Computed values

compound	symmetry	method	remark	ΔH_mix relative to Cs2TeCl4Br2 (I4/mmm) and Rb2TeCl4Br2 (I4/mmm) [meV per atom]
Cs3RbTe2Cl8Br4	P-4m2	TM	doubtful: it includes the strain energy of another functional's geometry	0.832